Computed values

oxidative attack of Br2 on the Cd–Se bond of the Cd(OH)(H2O)2–SeH cluster model of CdSe in water, 3 further explicit waters, etchant at 1 mol/L, multistep oxidation by ωB97M-V/C-PCM//B3LYP-D4 (remark: this method missed its lab check; a structure keeps a stray imaginary mode; includes the metal's uptake of water; the metal may hold too few waters) => Gibbs energy of the first intermediate relative to the separated reactants, with the bond whole and no new group other than water on the metal, 25 °C -63.3 kJ/mol
clean Si(001)-(2×1) under +1.5% biaxial strain, neutral Bi atom on Si's site, 2.44 nm² cell by r2SCAN+rVV10 (remark: the reference's carrier lies at the surface, so it depends on that one's depth) => mean Bi-host bond distance (Bi in the 6th atomic layer) 2.64 Å, d̄(Bi–host), ninth layer 2.63 Å
fluorinated monoclinic HfO2(-111), with 18.3 F per nm², C atom (bonded to 2 H, C and Zn; C-C 1.53 Å, C-Zn 1.96 Å) of intact adsorbed ZnEt2, coverage 0.76 per nm² by HSE06 ΔSCF on r2SCAN+rVV10 geometries (remark: not checked against measurements; the surface is metastable, as it has a lower form; a bond of the surface opens) => carbon 1s core-level binding energy shift relative to C with 2 H, C and Zn neighbours in gaseous diethylzinc 0.21 eV
β-gallia (C2/m), indium–oxygen defect pair (In_Ga–O_i), charge -1, spin 1/2, on the Ga site with 6 O at a mean 2.00 Å, about C1 symmetry, nucleus: In with 7 O at 2.10 to 2.29 Å, part of the defect, 2.29 Å from the atom with the most spin by PBEsol on HSE06 geometries (remark: this charge is never the stable one) => ¹¹⁵In nuclear quadrupole coupling constant 122 MHz, Voronoi spin population of the atom -0.003 electrons